DFT results

Calculations on the (001) surface of CsBa3(CN2)(N3)F4 (P21212) with band alignment in G0W0 (on r2SCAN's bands) yield an IP (G0W0, most stable surface) of 6.34 eV and a depth of the G0W0 quasiparticle conduction band edge below the vacuum level of 0.72 eV.

Calculations on a (001)-oriented tetragonal KLiO surface (No. 129) with band alignment in G0W0 (on r2SCAN's bands) yield an IP (G0W0, most stable surface) of 3.09 eV and a depth of the G0W0 quasiparticle conduction band edge below the vacuum level of -3.01 eV.

Calculations on a (01-11)-oriented hexagonal La<sub>2</sub>O<sub>2</sub>S surface (No. 164) with band alignment in G0W0 (on r2SCAN's bands) yield an IP (G0W0, most stable surface) of 6.22 eV and a G0W0 electron affinity of the most stable surface of 1.53 eV.

With band alignment in G0W0 (on r2SCAN's bands), we obtain for a (10-14)-oriented rhombohedral BaSi(BO<sub>3</sub>)<sub>2</sub> surface (No. 148) an IP (G0W0, most stable surface) of 8.71 eV and a G0W0 electron affinity of the most stable surface of 0.63 eV.

Calculations on a (001)-oriented orthorhombic Li<sub>4</sub>Zn<sub>2</sub>InSbS<sub>8</sub> surface (No. 16) with band alignment in G0W0 (on r2SCAN's bands) (remark: about 0.8 eV less on a face of like energy) yield an IP (G0W0, most stable surface) of 7.73 eV and a depth of the G0W0 quasiparticle conduction band edge below the vacuum level of 4.35 eV.

Calculations on the (100) surface of Rb2CaSnO4 (Pnnm) with band alignment in G0W0 (on r2SCAN's bands) yield an IP (G0W0, most stable surface) of 2.72 eV and a depth of the G0W0 quasiparticle conduction band edge below the vacuum level of -1.97 eV.

With G0W0@r2SCAN, with the vacuum from r2SCAN, we obtain for a (001)-oriented monoclinic La<sub>6</sub>Ac<sub>2</sub>O<sub>10</sub>NF surface (No. 10) an IP (G0W0, most stable surface) of 4.66 eV and a depth of the G0W0 quasiparticle conduction band edge below the vacuum level of 0.78 eV.

With band alignment in G0W0 (on r2SCAN's bands), we obtain for the (001) surface of Be(HCO3)2 (C2/c) an IP (G0W0, most stable surface) of 10.60 eV and a G0W0 electron affinity of the most stable surface of 0.01 eV.

Calculations on a (10-1)-oriented monoclinic SrSeO<sub>3</sub> surface (No. 14) with band alignment in G0W0 (on r2SCAN's bands) yield an IP (G0W0, most stable surface) of 7.67 eV and a G0W0 electron affinity of the most stable surface of 0.49 eV.

Calculations on a (112)-oriented monoclinic Sm<sub>3</sub>AlO<sub>6</sub> surface (No. 14) with band alignment in G0W0 (on r2SCAN's bands) (remark: about 0.5 eV more on a face of like energy; 4f levels left out) yield an IP (G0W0, most stable surface) of 7.24 eV and a G0W0 electron affinity of the most stable surface of 0.49 eV.

Calculations on the (11-20) surface of 4H-SiC (P63mc) with band alignment in G0W0 (on r2SCAN's bands) yield an IP (G0W0, most stable surface) of 6.95 eV and a depth of the G0W0 quasiparticle conduction band edge below the vacuum level of 3.48 eV. As measured, SiC (4H, P63mc) has an electron affinity of 3.7 eV (approximate). As measured, SiC (phase not stated) has an ionisation energy of 6.46 eV (p-type; sum of electron affinity and band gap).

With band alignment in G0W0 (on r2SCAN's bands), we obtain for a (0001)-oriented trigonal CsGa(SeO<sub>4</sub>)<sub>2</sub> surface (No. 147) an IP (G0W0, most stable surface) of 7.71 eV and a G0W0 electron affinity of the most stable surface of 1.06 eV.